r2SCAN gives BiMgO3 (R3, No. 146) a bulk-to-shear modulus ratio of 2.09, a longitudinal acoustic velocity of 5.21 km s⁻¹, a shear sound velocity of 2.81 km s⁻¹, an average speed of sound of 3.14 km s⁻¹, a Debye temperature (Θ_D) of 402 K and a minimal lattice thermal conductivity (k_min) of 1.1 W/(m K). r²SCAN+rVV10 predicts that C8H10 (P2_1/c, No. 14) has a bulk-to-shear modulus ratio of 1.88, a longitudinal acoustic velocity of 3.81 km s⁻¹, a shear sound velocity of 2.13 km s⁻¹, an average speed of sound of 2.37 km s⁻¹, a Debye temperature (Θ_D) of 347 K and a minimal lattice thermal conductivity (k_min) of 1.1 W/(m K). r2SCAN predicts that Al3CuZr12 (P4/mmm, No. 123) (remark: metallic, and in good metals electrons carry most of the heat) has a bulk-to-shear modulus ratio of 2.09, a longitudinal acoustic velocity of 5.17 km s⁻¹, a shear sound velocity of 2.79 km s⁻¹, an average speed of sound of 3.12 km s⁻¹, a Debye temperature (Θ_D) of 338 K and a minimal lattice thermal conductivity (k_min) of 0.79 W/(m K). r2SCAN gives AgCu3F7 (P-1, No. 2) a bulk-to-shear modulus ratio of 2.21, a longitudinal acoustic velocity of 3.84 km s⁻¹, a shear sound velocity of 2.04 km s⁻¹, an average speed of sound of 2.28 km s⁻¹, a Debye temperature (Θ_D) of 291 K and a minimal lattice thermal conductivity (k_min) of 0.81 W/(m K). r2SCAN predicts that Nb5Ta2V (I4/mmm, No. 139) (remark: metallic, and in good metals electrons carry most of the heat) has a bulk-to-shear modulus ratio of 3.83, a longitudinal acoustic velocity of 4.68 km s⁻¹, a shear sound velocity of 2.06 km s⁻¹, an average speed of sound of 2.32 km s⁻¹, a Debye temperature (Θ_D) of 266 K and a minimal lattice thermal conductivity (k_min) of 0.72 W/(m K). r2SCAN predicts that ScB3O6 (C2) has a bulk-to-shear modulus ratio of 3.09, a longitudinal acoustic velocity of 6.74 km s⁻¹, a shear sound velocity of 3.20 km s⁻¹, an average speed of sound of 3.61 km s⁻¹, a Debye temperature (Θ_D) of 476 K and a minimal lattice thermal conductivity (k_min) of 1.4 W/(m K). r2SCAN predicts that InRh2Y2 (C2/c, No. 15) (remark: metallic, and in good metals electrons carry most of the heat) has a bulk-to-shear modulus ratio of 3.34, a longitudinal acoustic velocity of 4.30 km s⁻¹, a shear sound velocity of 1.99 km s⁻¹, an average speed of sound of 2.24 km s⁻¹, a Debye temperature (Θ_D) of 241 K and a minimal lattice thermal conductivity (k_min) of 0.60 W/(m K). r2SCAN gives As4Ni2Sr3Zn2 (P-3m1, No. 164) (remark: metallic, and in good metals electrons carry most of the heat) a bulk-to-shear modulus ratio of 1.77, a longitudinal acoustic velocity of 4.62 km s⁻¹, a shear sound velocity of 2.62 km s⁻¹, an average speed of sound of 2.91 km s⁻¹, a Debye temperature (Θ_D) of 310 K and a minimal lattice thermal conductivity (k_min) of 0.70 W/(m K).